Simulation summary

We ran r²SCAN on CaLa2TiO6 in P21/c and found that its magnetization M is 0.0 Bohr magnetons per atom.
We ran r²SCAN on K2Na8Ba2O7 in P-3m1 and found that its magnetization M is 0.0 Bohr magnetons per atom.